First-principles data

Formula  Space group  System  Functional  Remark  Formation energy [eV/atom]  experiment
In4PAs2Sb  P3m1  -  optB88-vdW  -  -0.2  -
Cs2TeBrF6  Fm-3m  -  DFT-PBEsol  -  -2.1  -
Mo3Ag  P2/m  -  RPBE  -  0.4  -
Ge2BiSbTe5  R3m  -  r2SCAN+rVV10  doubtful: it includes the strain energy of another functional's geometry  -0.1  -
Sb2STe2  R3m  -  revPBE+D3(BJ)  -  -0.2  -
Co3Ir  P4/mmm  -  DFT-PBEsol  -  0.1  -
ordered Sc0.5Al0.5N  Pmmn  -  PW91  doubtful: it includes the strain energy of another functional's geometry  -1.8  -
ordered In0.5Ga0.5Sb  P3m1  -  DFT-PBEsol  -  -0.1  -
MgSnN2  I-42d  -  DFT-PBEsol  -  -0.6  -
InScAl2S6  Cm  -  LAK  doubtful: it includes the strain energy of another functional's geometry  -1.3  -
LaAuO2  P-6m2  -  RPBE  doubtful: it includes the strain energy of another functional's geometry  -1.6  -
WTeO6  Pmma  -  DFT-r2SCAN  -  -1.5  -
TiPtSe2Te2  Pm  -  DFT-PBE  doubtful: it includes the strain energy of another functional's geometry  -0.6  -
CsYHf2O6  P4/mmm  -  DFT-r2SCAN  doubtful: it includes the strain energy of another functional's geometry  -3.5  -
Lu2ScNb  Pmm2  -  DFT (LDA)  -  0.2  -
HfSnS4  -  isolated sheet  DFT-PBEsol  -  -1.0  -
HfZr3Cr2N6  P-3m1  -  DFT-PBEsol  -  -1.2  -
AuAg7InSn  Pm  -  vdW-DF-C09  -  0.1  -
paraelectric LiNbO3  R-3c  -  revPBE  -  -2.5  LiNbO3 (R3c): formation enthalpy = -1338 kJ/mol
orthorhombic LaTaO4  -  -  DFT-PBEsol  -  -3.3  -
InGaSSe  P3m1  -  PET-OMat-S (machine-learned potential)  doubtful: it includes the strain energy of another functional's geometry  -0.5  -
InGa3Al2Sb6  P3m1  -  WC  -  -0.1  -
ordered Zr0.25Ti0.75Si  Pm  -  PET-OMAD-S (machine-learned potential)  -  -0.9  -
Na2Mg2CTe  Pmm2  -  DFT-r2SCAN  doubtful: it includes the strain energy of another functional's geometry  0.0  -
SnZnS2  P-6m2  -  rev-vdW-DF2  -  -0.5  -
ScZnTlC2  P-4m2  -  DFT-PBEsol  -  0.7  -
Hf2TiN3  P2/m  -  DFT-PBE  -  -1.7  -
TaNbO5  P2/m  -  DFT (LDA)  doubtful: it includes the strain energy of another functional's geometry  -3.0  -
Tl3Cl2I  P-6m2  -  DFT (LDA)  doubtful: it includes the strain energy of another functional's geometry  -0.9  -
Gd3Ni8Sb4  Fm-3m  -  PBE+U  -  -0.5  -
NaLaZr2O6  Fm-3m  -  MACE-MPA-0+D3(BJ) (machine-learned potential)  -  -3.2  -
B20 CoSi  P2_13  -  DFT-PBEsol  -  -0.7  formation enthalpy = -100 kJ/mol (298 K)